With CHGNet 0.3.0 (machine-learned potential), we obtain for La<sub>2</sub>NiCdO<sub>6</sub> in R-3, No. 148 an elastic constant C44 of 22.30 GPa, a Poisson's ratio (Hill average) of 0.388, a longitudinal speed of sound in a polycrystal of 5.000 km/s, a transverse speed of sound in a polycrystal of 2.143 km/s and an elastic Debye temperature of 307.2 K.

With PET-OMat-S (machine-learned potential), we obtain for La<sub>5</sub>Cu<sub>4</sub>Al in P4/mmm, No. 123 an elastic constant C44 of 22.27 GPa, a Poisson's ratio (Hill average) of 0.324, a longitudinal speed of sound in a polycrystal of 3.480 km/s, a transverse speed of sound in a polycrystal of 1.774 km/s and an elastic Debye temperature of 202.4 K.

Calculations on Sr<sub>5</sub>Bi<sub>2</sub>OTe in P4/mmm, No. 123 with SevenNet-0 (machine-learned potential) yield an elastic constant C44 of 5.55 GPa, a Poisson's ratio (Hill average) of 0.349, a longitudinal speed of sound in a polycrystal of 3.045 km/s, a transverse speed of sound in a polycrystal of 1.466 km/s and an elastic Debye temperature of 151.6 K.

Calculations on Ir<sub>3</sub>RuTe<sub>8</sub> in R-3, No. 148 with SevenNet-0 (machine-learned potential) yield an elastic constant C44 of 35.48 GPa, a Poisson's ratio (Hill average) of 0.366, a longitudinal speed of sound in a polycrystal of 4.078 km/s, a transverse speed of sound in a polycrystal of 1.872 km/s and an elastic Debye temperature of 220.6 K.

Calculations on Cu<sub>2</sub>ScInO<sub>4</sub> in R-3m, No. 166 with SevenNet-l3i5 (machine-learned potential) yield an elastic constant C44 of 18.78 GPa, a Poisson's ratio (Hill average) of 0.364, a longitudinal speed of sound in a polycrystal of 5.713 km/s, a transverse speed of sound in a polycrystal of 2.640 km/s and an elastic Debye temperature of 370.8 K.

With PET-MAD-S 1.6 (machine-learned potential), we obtain for V<sub>2</sub>Au<sub>3</sub> in I4/mmm, No. 139 an elastic constant C44 of 57.77 GPa, a Poisson's ratio (Hill average) of 0.342, a longitudinal speed of sound in a polycrystal of 3.998 km/s, a transverse speed of sound in a polycrystal of 1.959 km/s and an elastic Debye temperature of 261.5 K.

Calculations on Zr2Si3C5 in I-4m2 with MACE-MPA-0 (machine-learned potential) yield an elastic constant C44 of 20.77 GPa, a Poisson's ratio (Hill average) of 0.396, a longitudinal speed of sound in a polycrystal of 7.290 km/s, a transverse speed of sound in a polycrystal of 3.022 km/s and an elastic Debye temperature of 437.0 K.

Calculations on Ni<sub>3</sub>Co<sub>4</sub>Al in P4/mmm, No. 123 with MACE-MPA-0 (machine-learned potential) yield an elastic constant C44 of 122.0 GPa, a Poisson's ratio (Hill average) of 0.301, a longitudinal speed of sound in a polycrystal of 6.131 km/s, a transverse speed of sound in a polycrystal of 3.269 km/s and an elastic Debye temperature of 486.1 K.